First-principles data

formula	space group	system	theory	remark	result
(CH3)2NNH2* → CH3N(CH2)NH2* + H* on Mo(110) precovered with 5.3 Br/nm²	-	in-plane cell area 1.12 nm²	RPBE//rev-vdW-DF2	any barrier to entering the layer is left out	transition-state energy relative to the gas-phase reactant 0.99 eV
the reaction CH3CH2I* → CH2CH2I* + H* on Ru(0001) precovered with 2.9 tmm per nm²	-	1.02 nm² cell, tmm: trimethylenemethane	harmonic transition-state theory on r2SCAN+rVV10//rev-vdW-DF2	the same calculation in rev-vdW-DF2 missed its lab check on clean surfaces' barriers; an adsorbed state may be short-lived; further bonds break past the saddle	log10 of the site-normalized backward rate constant in s⁻¹ at unit coverages, 300 °C 9.7
a bilayer of PtSSe (Se-Pt-S from the bottom) on PtS2 in AbC CbA stacking	-	sites lettered from the bottom, anions in capitals, strained to a common lattice	optB86b-vdW	not checked against measurements; sensitive to the choice of valence shells	ΔE vs. AbC AcB stacking 112.62 meV per unit cell; interlayer distance between facing atomic planes 3.706 Å
cleavage of the Si–Si bond in the Si cluster model Si(SiH3)F2-SiH3 by aqueous OH⁻	-	extra explicit waters: 2, etchant: 1 M, mechanism: associative	ωB97M-V/SMD//B3LYP-D4	this method missed its lab check; no saddle was found, so a constrained structure stands in for it	Eel(TS1, Si-O formation) − Eel(separated reactants) -21.7 kJ mol⁻¹
SiHCl2 adsorbed on Si-terminated Mo3Si(110) precovered with 3.7 PF3 per nm²	-	1.35 nm² cell	rev-vdW-DF2	-	adsorbate net charge from Bader charge analysis -0.29 e; adsorption-induced work function change 0.09 eV; upper end of the adsorbate's harmonic vibrational spectrum 1665 cm-1
amorphous In-Ga-Zn oxide (In:Ga:Zn = 1:3:2)	-	In atom (with a share of the trapped electrons; neighbours O at 2.17, 2.24, 2.31, 2.40 and 2.61 Å; nearest metal Zn at 2.62 Å; 2.95 Å from the defect) at interstitial H (charge -1; as a hydroxyl; nearest metals Zn at 2.4 Å, Ga at 2.4 Å, In at 2.7 Å, Zn at 2.8 Å and Zn at 2.8 Å)	DFT-r2SCAN	not checked against measurements; a learned potential made the glass; metals trap two of the electrons, and in HSE06 such forms are almost never as stable as charge +1; without the cell's charged background, about 0.2 eV higher per unit of positive charge; with the core hole its sign may differ	initial-state In 1s core-level shift (CLS) from the mean In binding energy in the defect-free film 0.00 eV; defect-induced initial-state shift in the In 1s binding energy of the same atom 0.36 eV
amorphous In-Ga-Zn oxide (In:Ga:Zn = 1:2:1)	-	O atom (bonded to 1 In, 1 Ga and 2 Zn; 2.68 Å from the defect) at an O vacancy with one H 3.5 Å away (charge -1; as H on metal; the missing O was bonded to 1 In and 2 Ga; the metals nearest to the vacant site are In at 1.5 Å, Ga at 1.7 Å, In at 2.6 Å, Ga at 2.9 Å and Ga at 3.2 Å)	HSE06 on r2SCAN geometries	such values missed their lab check; a learned potential made the glass; metals trap two of the electrons, and in HSE06 such forms are almost never as stable as charge +1	¹⁷O quadrupolar coupling constant C_Q 2.55 MHz
amorphous In-Ga-Zn oxide (In:Ga:Zn = 4:1:1)	-	O atom (bonded to 2 In and 2 Zn; 3.24 Å from the defect) at interstitial H (charge +1; as a hydroxyl; nearest metals In at 2.6 Å, In at 2.7 Å, In at 2.7 Å, In at 3.0 Å and In at 3.1 Å)	LAK on r2SCAN geometries	such values missed their lab check; a learned potential made the glass	¹⁷O quadrupolar coupling constant C_Q 2.07 MHz
neutral Si–N bond hydrolysis in SiF3–N(CH3)SiH3 (SiCN cluster model) in water	-	+3 explicit H2O, pure H2O, associative	r2SCAN-D4/SMD//B3LYP-D4	this method missed its lab check	complexation free energy at 25 °C (reactant complex minus separated reactants) 21.9 kJ mol⁻¹; Gibbs free energy of the first transition state (Si-O bond formation) relative to the separated reactants at 25 °C 37.2 kJ mol⁻¹; ΔG of the first intermediate (adduct) vs. separated reactants at 25 °C 6.5 kJ mol⁻¹; ΔG of TS2 vs. separated reactants (H transfer, 25 °C) 36.9 kJ mol⁻¹; Gibbs free energy of the second intermediate (adduct) relative to the separated reactants at 25 °C -27.2 kJ mol⁻¹; relative Gibbs energy of the post-reaction complex (25 °C, separated reactants as zero) -67.4 kJ mol⁻¹
aqueous conversion of [Cd(HSO4)(H2O)5]⁺ (octahedral, singlet, ligand bound by 1 sulfuryl O, protonated at sulfuryl O) to [Cd(HSO4)(H2O)6]⁺ (capped octahedral, singlet, ligand bound by 1 sulfuryl O, protonated at sulfuryl O)	-	balanced by liquid water; ligand, in any protonation state: sulfate	PBE0-D3(BJ)/SMD//B3LYP-D4 with no outer waters	not checked against measurements	standard ΔG at 25 °C 12.7 kJ mol⁻¹
ordered In0.5Al0.5P	P-4m2	zirconium on the aluminum site	r2SCAN with HSE06 band edges + a polaron self-interaction correction	less sure for a partly filled d or f shell; this method missed its lab check	(+1/0) defect level above the top of the valence band 1.45 eV; donor ionization energy (+1/0) 0.82 eV
SiO2	P42/mnm	rutile-type structure, in tension along [110], other stresses relaxed	DFT-r2SCAN	past the first instability in r2SCAN	Cauchy stress at 20% tensile strain 33.9 GPa
reaction Al(CH3)3* → Al(CH3)2* + CH3* on Rh(211) precovered with 1.7 hfac per nm²	-	1.78 nm² cell, hfac: hexafluoroacetylacetonate	optB88-vdW//rev-vdW-DF2	the same calculation in rev-vdW-DF2 missed its lab check on clean surfaces' barriers; the layer rearranges into a higher form than its reference, and a lower one may exist; an adsorbed state may be short-lived; it may split as it lands; the layer has a lower arrangement that the search missed; the search may have missed a lower arrangement of the layer	transition-state energy relative to the adsorbed reactant 0.37 eV
adatom on Ni(111)	-	added Ni atom (originally bonded to 3 Ni) carrying 2 CH3COO, surface area of 1.30 nm² per cell	r2SCAN+rVV10	-	Bader charge q of the nickel atom 0.63 e; total ligand charge by Bader partitioning -1.32 e; outward relaxation of the Ni atom 0.08 Å; d_min(Ni–surface) 2.26 Å; number of bonds still linking the Ni atom to the surface 4
a-In–Ga–Zn–O with cation ratio In:Ga:Zn = 2:1:3	-	Zn atom (neighbours O at 1.90, 1.98, 1.99 and 2.04 Å; nearest metal Zn at 2.82 Å; 2.39 Å from the defect) at an O vacancy (charge +2; the missing O was bonded to 2 In and 1 Zn; nearest metals Zn at 2.4 Å, Zn at 2.6 Å, In at 2.7 Å, In at 3.0 Å and In at 3.1 Å)	DFT-r2SCAN	such values missed their lab check; a learned potential made the glass	nuclear quadrupole coupling constant C_Q of ⁶⁷Zn -21.1 MHz; asymmetry ηQ of the quadrupole coupling tensor 0.16
[Cr(H2PO4)2(H2O)4]+ in water	-	octahedral, quartet, ligand bound by 2 phosphoryl O, protonated at phosphoryl O ×4; ligand, in any protonation state: phosphate	ωB97M-V/SMD//B3LYP-D4 with no outer waters	-	HOMO level -10.926 eV; E_LUMO (possibly a diffuse state) 0.047 eV; solvation energy from a continuum solvent model -439.3 kJ mol⁻¹; dipole moment in the center-of-mass frame 20.98 D